{"compound": "reaction MoCp(CO)2* → Mo(CO)2* + (Cp)* on Mo(110) precovered with 11.4 O per nm²", "system": "periodic surface cell of 1.75 square nanometres", "method": "r2SCAN+rVV10//rev-vdW-DF2", "remark": "the same calculation in rev-vdW-DF2 missed its lab check on clean surfaces' barriers; the layer rearranges into a higher form than its reference, and a lower one may exist; the layer has a lower arrangement that the search missed; the barrier may be far too high, as the path may not begin at the reactant's lowest pose", "reverse activation barrier from the separately adsorbed products [eV]": 2.53}